With DFT-HSE06, we obtain for Ni2W2Si3Ge [P4mm] (+3% shear strain between [100] and [001]) a near-Fermi-level density of states (DOS, window half-width ≈ 0.2 eV) of 0.552 states/eV per atom, a strain energy of 1.275 meV per atom and a stress in shear of 0.643 GPa. With DFT-r2SCAN, we obtain for Fe2Co3 [R-3m] a near-Fermi-level density of states (DOS, window half-width ≈ 0.2 eV) of 0.525 states/eV per atom, a degree of spin polarisation around EF of -53.09 % and a largest local spin magnetic moment μ_spin of 2.924 μ_B. With r2SCAN+rVV10, we obtain for CuZnInO3 [P3m1, No. 156] a near-Fermi-level density of states (DOS, window half-width ≈ 0.2 eV) of 0.815 states/eV per atom. Calculations on Np [Pnma, No. 62] with BEEF-vdW yield a near-Fermi-level density of states (DOS, window half-width ≈ 0.2 eV) of 2.332 states/eV per atom. With DFT-PBEsol, we obtain for ZrPd5Ga [P4/mmm, No. 123] (+2% axial strain along [001] at fixed cross-section) a near-Fermi-level density of states (DOS, window half-width ≈ 0.2 eV) of 0.185 states/eV per atom, a strain energy of 4.280 meV per atom and a σ (uniaxial, tension positive) of 4.211 GPa. Calculations on Pd5GaP [P4/mmm, No. 123] with HSEsol yield a near-Fermi-level density of states (DOS, window half-width ≈ 0.2 eV) of 0.092 states/eV per atom. With r2SCAN+rVV10, we obtain for TiMoReSe6 [P3m1, No. 156] a near-Fermi-level density of states (DOS, window half-width ≈ 0.2 eV) of 0.371 states/eV per atom and a largest local spin magnetic moment μ_spin of 0.650 μ_B. With r2SCAN+rVV10, we obtain for MoMnSe4 [C2/m] (on the lattice of CrMnSe4) a near-Fermi-level density of states (DOS, window half-width ≈ 0.2 eV) of 0.509 states/eV per atom, a degree of spin polarisation around EF of 48.17 % and a largest local spin magnetic moment μ_spin of 3.529 μ_B. With DFT (LDA), we obtain for PtZn2Ge [P63/mmc, No. 194] ((0001) in-plane biaxial strain of +3%, no out-of-plane cell relaxation) a near-Fermi-level density of states (DOS, window half-width ≈ 0.2 eV) of 0.194 states/eV per atom. With TM, we obtain for NbSnPtS6 [P3m1, No. 156] a near-Fermi-level density of states (DOS, window half-width ≈ 0.2 eV) of 0.269 states/eV per atom. With BEEF-vdW, we obtain for Zr2PdSi2 [P4/mbm] a near-Fermi-level density of states (DOS, window half-width ≈ 0.2 eV) of 0.415 states/eV per atom. With AM05, we obtain for Lu2AlSi2 [Immm, No. 71] a near-Fermi-level density of states (DOS, window half-width ≈ 0.2 eV) of 0.446 states/eV per atom. Calculations on TiNi2Si6 [Immm, No. 71] (+1% (010) biaxial strain) with DFT-PBEsol yield a near-Fermi-level density of states (DOS, window half-width ≈ 0.2 eV) of 0.454 states/eV per atom, a strain energy of 1.462 meV per atom and an avg. in-plane stress (+ = tension) of 1.645 GPa. Calculations on Co2FeNiS6 [R3, No. 146] (+0.75% uniaxial deformation along [0001]) with DFT (LDA) yield a near-Fermi-level density of states (DOS, window half-width ≈ 0.2 eV) of 0.450 states/eV per atom. With r2SCAN+D3(BJ), we obtain for WMoN2 [P-6m2, No. 187] (lattice fixed to that of NbMoN2) a near-Fermi-level density of states (DOS, window half-width ≈ 0.2 eV) of 0.526 states/eV per atom and a ⟨vF⟩ of 6.156 10⁵ m/s. With DFT-HSE06, we obtain for CrRu3 [Pm-3m, No. 221] (+2.4% axial strain along [001] at fixed cross-section) a near-Fermi-level density of states (DOS, window half-width ≈ 0.2 eV) of 0.694 states/eV per atom.